Computed values

DFT-PBE run on tetragonal GaAlSb2 [P-4m2, #115] finished: lattice constant a = 4.407 Å, lattice constant c = 6.206 Å, density = 4.688 g/cm³, mean distance to the nearest neighbour = 2.695 Å, mean distance from Al to its 4 nearest neighbours = 2.695 Å
PBE+D3(BJ) run on Cd2AsI, 2D slab, 180°-twisted bilayer with I in the hollow position finished: lattice constant a = 4.501 Å, mean distance to the nearest neighbour = 2.689 Å, height between the outermost atoms = 11.39 Å, spacing of the two layers' centres = 7.264 Å
PBE+D3(BJ) run on BiSbSTe2, 2D slab, 2L, θ = 180°, Te atop Sb finished: lattice constant a = 4.175 Å, mean distance to the nearest neighbour = 2.962 Å, height between the outermost atoms = 16.85 Å, spacing of the two layers' centres = 9.890 Å
rev-vdW-DF2 run on GeSc2Se2Te2, 2D slab, 2L, θ = 180°, Se atop Te finished: lattice constant a = 3.963 Å, mean distance to the nearest neighbour = 2.721 Å, height between the outermost atoms = 25.51 Å, spacing of the two layers' centres = 14.67 Å